1. MgPbSe3Sn (space group P3m1, No. 156): PET-MAD-S 1.6 (machine-learned potential) lowest optical phonon at the zone centre (negative if imaginary) 48.17 cm⁻¹